Within HSE06-D3(BJ)//r2SCAN+rVV10, the reaction SnH4(g) → SnH3* + H* (dissociative adsorption) at two neighbouring atoms of a step's edge (bare Si and bare Si) on otherwise H-covered Si(001)-(2×1) with SB steps (nonrebonded) (4.73 nm² cell) (remark: not checked against measurements) is found to have an adsorption energy before reaction (negative if bound) of -0.40 eV and an energy of the product relative to the separated reactants of -2.81 eV.
Within ωB97M-V//r2SCAN+rVV10, the etch step (*O)2(*S)SiF + H(g) → (*O)(*S)SiF• + *OH (H• breaking the Si-O back bond, from the O side; S in place of one of the site's O neighbours) on α-cristobalite SiO2(101) with 4.9 single silanols per nm² (1.63 nm² cell) (remark: not checked against measurements) is found to have an adsorption energy before reaction (negative if bound) of 0.03 eV, an E(product) − E(separated reactants) of 0.88 eV and a reaction energy relative to the separated reactants, at the most favorable site found of 0.72 eV.
Within ωB97M-V//r2SCAN+rVV10, the reaction Si3H8(g) → SiH(SiH3)2* + H* (dissociative adsorption) at the two atoms of one dimer (bare Ge and bare Ge) on otherwise H-passivated Si(001)-2×1 surface (2.36 nm² cell) (remark: not checked against measurements) is found to have an adsorption energy before reaction (negative if bound) of -0.66 eV and an energy of the product relative to the separated reactants of -2.30 eV.
Within rev-vdW-DF2//r2SCAN+rVV10, the reaction Ge-H* + WF6 → Ge-WF5* + HF (ligand exchange on a hydrogen-ended surface) on Ge(100)-(2×1), with one H on each dimer atom (1.28 nm² cell) (remark: not checked against measurements) is found to have an adsorption energy before reaction (negative if bound) of -0.30 eV, a reaction energy from separated reactants to separated products of 0.82 eV, a reaction energy ΔE, separated reactants → adsorbed products (before desorption) of 0.68 eV and a ΔE_des of the gaseous product of 0.14 eV.
Within RPBE//r2SCAN+rVV10, the reaction GeH4(g) → GeH3* + H* (dissociative adsorption; GeH3 goes to the Ge atom and H to the Sn atom) at the two atoms of one dimer (bare Ge and bare Sn) on otherwise H-passivated Ge(001)-2×1 surface (2.56 nm² cell) (remark: not checked against measurements) is found to have an adsorption energy before reaction (negative if bound) of 0.21 eV and a reaction energy relative to the separated reactants, product at the best site found of -0.89 eV.